| Formula | Symmetry | System | Functional | Surface energy σ [J m-2] |
|---|---|---|---|---|
| Cu₂ZnSnTeSe₃ (010) surface | P1, No. 1 | - | r2SCAN+rVV10 | 0.54 |
| A15 Mo₃Ir (321) surface | - | - | DFT-PBEsol | 3.19 |
| CuTi₇(CO₃)₁₆ (001) surface | P-1, No. 2 | - | DFT-r2SCAN | 0.61 |
| La8GaAl7O24 | Pm-3m | (221) surface | DFT-r2SCAN | 2.05 |